DFT results

FeNi2Ga3 (P4/mmm) by r2SCAN + spin-orbit coupling -> orbital moments (spins along c, Fe) 0.057 μB, orbital moments (spins along b, Fe) 0.063 μB
Ag2InMn2S6 (C2/m) by r2SCAN + spin-orbit coupling -> orbital moments (spins along [1 0 −0.36], Ag) 0.009 μB
Co3Pt (P4/mmm) by r2SCAN + spin-orbit coupling -> orbital moments (spins along c, Pt) 0.066 μB, orbital moments (spins along a, Pt) 0.096 μB
BaLa2MnS5 (I4/mcm) by r2SCAN + spin-orbit coupling -> orbital moments (spins along c, Mn) 0.006 μB, orbital moments (spins along a, Mn) 0.007 μB
GaMn2N (P6_3/mmc) by r2SCAN + spin-orbit coupling -> orbital moments (spins along a, Mn) 0.002 μB, orbital moments (spins along c, Mn) 0.003 μB
SrVRuAs2 (I-4m2) by r2SCAN + spin-orbit coupling -> orbital moments (spins along [0.38 0 1], V) 0.019 μB, orbital moments (spins along [0.38 0 1], As) 0.002 μB, orbital moments (spins along [1 0 −0.04], V) -0.012 μB, orbital moments (spins along [1 0 −0.04], As) 0.002 μB
AlCr4Mn (P4/mmm) by r2SCAN + spin-orbit coupling -> orbital moments (spins along c, Mn) 0.006 μB, orbital moments (spins along a, Mn) 0.006 μB
B4Co4Sr (P4_2/n) by r2SCAN + spin-orbit coupling -> orbital moments (spins along a, Co) 0.013 μB
Cr2CoB2 (P4/mbm) by r2SCAN + spin-orbit coupling -> orbital moments (spins along c, Cr) 0.002 μB, orbital moments (spins along a, Cr) -0.004 μB
Fe2InNi8 (C2/m) by r2SCAN + spin-orbit coupling -> orbital moments (spins along [3 0 −4], Fe) 0.056 μB, orbital moments (spins along b, Fe) 0.053 μB
As2MnMo (Pmn2_1) by r2SCAN + spin-orbit coupling -> orbital moments (spins along a, Mn) 0.035 μB, orbital moments (spins along c, Mn) 0.033 μB
NiPd3Zn (C2/m) by r2SCAN + spin-orbit coupling -> orbital moments (spins along [−0.05 0 1], Ni) 0.069 μB
MgGaCrS4 (Imma) by r2SCAN + spin-orbit coupling -> orbital moments (spins along b, Cr) -0.017 μB, orbital moments (spins along c, Cr) -0.017 μB
Ge2LaMnSc (I-4m2) by r2SCAN + spin-orbit coupling -> orbital moments (spins along c, Mn) 0.009 μB, orbital moments (spins along a, Mn) 0.010 μB
NiPd6Pt2 (C2/m) by r2SCAN + spin-orbit coupling -> orbital moments (spins along [1 0 −0.87], Ni) 0.047 μB, orbital moments (spins along [1 0 −0.87], Pt) 0.129 μB, orbital moments (spins along b, Pt) 0.128 μB
B4MgMn (Cmmm) by r2SCAN + spin-orbit coupling -> orbital moments (spins along c, Mn) 0.022 μB
F6FeK2 (C2/m) by r2SCAN + spin-orbit coupling -> orbital moments (spins along [0.68 0 1], Fe) -0.007 μB, orbital moments (spins along [−0.29 1 0.94], Fe) 0.011 μB
CrMgSe2 (P4/mmm) by r2SCAN + spin-orbit coupling -> orbital moments (spins along c, Cr) -0.004 μB, orbital moments (spins along a, Cr) -0.003 μB
Cu2Pd9V (P4/mmm) by r2SCAN + spin-orbit coupling -> orbital moments (spins along c, V) 0.015 μB, orbital moments (spins along a, V) 0.025 μB
CoPt3 (Pmmm) by r2SCAN + spin-orbit coupling -> orbital moments (spins along c, Co) 0.060 μB
B2FeMnO6 (P-1) by r2SCAN + spin-orbit coupling -> orbital moments (spins along [1 −0.94 −0.42], Mn) -0.023 μB, orbital moments (spins along [1 −0.94 −0.42], Fe) 0.019 μB, orbital moments (spins along [1 0.56 0.73], Mn) -0.004 μB, orbital moments (spins along [1 0.56 0.73], Fe) 0.018 μB
MnP2SrW (I-4m2) by r2SCAN + spin-orbit coupling -> orbital moments (spins along [110], Mn) 0.041 μB, orbital moments (spins along [110], P) 0.002 μB
Mn2SiTi (P4/mmm) by r2SCAN + spin-orbit coupling -> orbital moments (spins along c, Mn) 0.023 μB, orbital moments (spins along a, Mn) 0.014 μB
C5H8Cl3MnNO (P2_1/c) by r2SCAN + spin-orbit coupling -> orbital moments (spins along [−0.64 0 1], Mn) 0.004 μB, orbital moments (spins along [1 0 0.68], Mn) 0.004 μB